Simulation summary

crystal & space group & case & functional & result \\
\hline
Lu3InC & Pm-3m, No. 221 & - & r2SCAN & enthalpy of formation -0.73 eV per atom \\
Sc2SeSF2 & P21/m & 2 + 2 superlattice & HISS+SOC & theoretical electronic band gap 1.68 eV \\
Sr2La2LiCuS2Te4 & C2/m & 2 + 2 superlattice & PET-OMat-S (machine-learned potential) & enthalpy of formation -1.51 eV per atom \\
K2ScInO4 & P-3m1, No. 164 & SL with (m, n) = (1, 1) & HSE06 & enthalpy of formation -2.26 eV per atom \\
C15 NbCo2 & Fd-3m, No. 227 & - & OFR2 & DOS near E_F (about ±0.4 eV) 1.521 states/eV per atom \\
BaCaMg4Sb4 & Cmmm, No. 65 & SL with (m, n) = (1, 1) & r2SCAN & average volume per atom 29.6 Å^3/atom \\
Mo3W3Ge2 & R32 & 1 + 1 superlattice & LDA & DOS near E_F (about ±0.4 eV) 0.491 states/eV per atom \\
NiGe2 & Pnnm & - & SevenNet-0 (machine-learned potential) & bulk modulus 114 GPa \\